DFT results

MoTe2, sheet by GLLB-SC => theoretical bandgap 1.54 eV
orthorhombic ordered Ta0.5Nb0.5N [No. 44], superlattice with 1/1 periodicity by SCAN => harmonic mean of the directional hole effective masses 0.179 m₀
WSeTe, two-dimensional crystal, bilayer, 180° twist, Se on top of W by r²SCAN+rVV10 => theoretical bandgap 0.74 eV
zirconium monochloride, two-dimensional crystal by PBE+D3(BJ) (remark: doubtful) => DOS near E_F (about ±0.2 eV) 0.243 states/eV per atom
rock-salt calcium telluride by PBEsol => electron effective mass 0.34 m₀
monoclinic HfTiZr2N4 [No. 8], superlattice with 1/1 periodicity by PET-OMat-S (machine-learned potential) => E_f -1.78 eV/atom
monoclinic CoNiGeSi [No. 11], superlattice with 1/1 periodicity by LDA (remark: doubtful: it includes the strain energy of another functional's geometry) => E_f -0.47 eV/atom
rhombohedral AlGaPAs [No. 160], superlattice with 1/1 periodicity by r2SCAN (remark: doubtful: it includes the strain energy of another functional's geometry) => E_f -0.57 eV/atom
trigonal HfTiNb2C2N2 [No. 156], superlattice with 1/1 periodicity by r²SCAN+rVV10 => cell volume per atom 10.9 Å³ per atom
trigonal TaMoSe2S2 [No. 156], superlattice with 4/4 periodicity by optB88-vdW => DOS near E_F (about ±0.4 eV) 0.371 states/eV per atom
monoclinic Cu4O2SeS [No. 3], superlattice with 1/1 periodicity by PBEsol => cell volume per atom 14.2 Å³ per atom
tetragonal LaPtGe [No. 109] by AM05 => DOS near E_F (about ±0.4 eV) 0.660 states/eV per atom
cobalt(II) chloride, two-dimensional crystal by rev-vdW-DF2 => VBM depth below vacuum 6.38 eV
monoclinic ordered InI0.5Br0.5 [No. 12], superlattice with 2/2 periodicity by PBEsol => K_0 21 GPa
monoclinic Li2Mg2BiAs [No. 11], superlattice with 2/2 periodicity by PBE (remark: doubtful: it includes the strain energy of another functional's geometry) => E_f -0.52 eV/atom
WSSe, sheet by vdW-DF (remark: doubtful) => VBM depth below vacuum 6.00 eV
trigonal ordered CdSe0.5Te0.5 [No. 156] by PBE+D3(BJ) => cell volume per atom 31.7 Å³ per atom
tantalum diselenide, two-dimensional crystal by PBE+D3(BJ) => work function φ 5.36 eV
monoclinic Pt2Ni2GeSi3 [No. 6] by PBE (remark: doubtful: it includes the strain energy of another functional's geometry) => E_f -0.52 eV/atom
trigonal Na6BiP [No. 164], superlattice with 2/2 periodicity by PET-OMat-S (machine-learned potential) => G_VRH 9.84 GPa, VRH Young's modulus 25.08 GPa
NbS2, sheet, two layers, turned 180°, S over Nb by LDA => work function φ 6.35 eV
tetragonal CoIrAl2 [No. 123] by LDA (remark: doubtful) => largest on-site spin moment 0.096 Bohr magnetons
titanium diselenide, two-dimensional crystal, parallel bilayer, Se-on-Ti stacking by LDA => DOS near E_F (about ±0.2 eV) 0.305 states/eV per atom
tin disulfide, two-dimensional crystal, bilayer, 180° twist, S on top of Sn by LDA (remark: doubtful) => CBM depth below vacuum 5.51 eV
monoclinic ordered GeS0.5Te0.5 [No. 8] by PBE (remark: doubtful) => harmonic mean of the directional hole effective masses 0.069 m₀
CeHfO4 [P4/nmm], 2 + 2 superlattice by PBE (remark: doubtful) => electron effective mass 6.22 m₀
trigonal RuRhCo2 [No. 156] by PBEsol => magnetic moment 0.74 μ_B/atom
orthorhombic cadmium sulphate [No. 63] by MACE-MPA-0 (machine-learned potential) => E_f -1.55 eV/atom [expt.: CdSO4 (Pmn21): formation enthalpy = -926.17 kJ/mol (298 K)]
ScSbTe3, two-dimensional crystal, bilayer, 180° twist, Te on top of Te by LDA (remark: doubtful) => CBM depth below vacuum 3.50 eV
ZrTi2VGe4 [Pmmm] by RPBE => cell volume per atom 17.0 Å³ per atom
monoclinic Co2PtCu [No. 10] by r2SCAN => magnetic moment 1.04 μ_B/atom
tetragonal LaGdPt2Bi2 [No. 115], superlattice with 1/1 periodicity by HSEsol => theoretical bandgap 0.00 eV